According to DFT-r2SCAN, La5B4N9 (Pbcm, #57) has a square root of the a-axis mean-square displacement of La at 298 K of 0.071 Å, an rms displacement u_rms of La along [010] at T = 298 K of 0.072 Å, a u_rms,∥c(La, 298 K) of 0.071 Å, a square root of the a-axis mean-square displacement of B at 298 K of 0.068 Å, an rms displacement u_rms of B along [010] at T = 298 K of 0.071 Å and a u_rms,∥c(B, 298 K) of 0.068 Å.